Simulation summary

cubic K2VBr6 [Fm-3m], spins alternating (111) planes by DFT-HSE06 => net spin moment 0.00 μ_B/atom
hexagonal RbPbBi [P63mc], on the lattice of RbSnBi by DFT-r2SCAN => second-order elastic constant C33 30.39 GPa, second-order elastic constant C44 13.03 GPa, isotropic Poisson ratio (VRH) 0.281, longitudinal sound velocity v_l (polycrystalline) 2.369 km/s, shear sound speed (polycrystalline) 1.307 km/s, Debye temperature from elastic wave velocities 125.6 K
Au2MgZn [P4/mmm] by SevenNet-l3i5 (machine-learned potential) => second-order elastic constant C11 86.11 GPa, second-order elastic constant C12 93.86 GPa, second-order elastic constant C13 96.23 GPa, second-order elastic constant C33 91.53 GPa, second-order elastic constant C44 12.85 GPa
tetragonal Ti3MoCoAl5 [P4mm] by DFT-PBEsol => electronic DOS in a window of about ±0.2 eV centered on the Fermi energy 0.754 states/eV per atom
tetragonal ScPt2Ga7 [I4/mmm] by TM => electronic DOS in a window of about ±0.2 eV centered on the Fermi energy 0.272 states/eV per atom
orthorhombic Br3F [Cmc21] by sX-LDA => computed band-gap energy 2.64 eV
triclinic CsGaBr6 [P1] by DFT-r2SCAN (remark: doubtful) => electron band mass 2.75 m_e
orthorhombic CuAgCdSiSe2Te2 [Aem2] by r2SCAN+D3(BJ) (remark: doubtful: it includes the strain energy of another functional's geometry) => E_f -0.28 eV atom⁻¹
Sc5Co4Pd [P4/mmm], -2% biaxial strain in the (001) plane by N12 => electronic DOS in a window of about ±0.2 eV centered on the Fermi energy 0.443 states/eV per atom, half-trace of the in-plane stress tensor (compression negative) -4.455 GPa
orthorhombic V2TiReS8 [Amm2] by r2SCAN+D3(BJ) (remark: doubtful: a missing or small moment may come from starting with too little spin, or none) => E_f -1.10 eV atom⁻¹
orthorhombic Co3GeSi [Cmcm], no spin by DFT (LDA) => electronic DOS in a window of about ±0.4 eV centered on the Fermi energy 0.932 states/eV per atom
triclinic Co4Pd5PtNi2 [P1], P1 order with 40% unlike pairs by WC => electronic DOS in a window of about ±0.4 eV centered on the Fermi energy 1.213 states/eV per atom, spin polarization near the Fermi level -66.79 %, largest local magnetic moment (spin contribution) 1.946 μ_B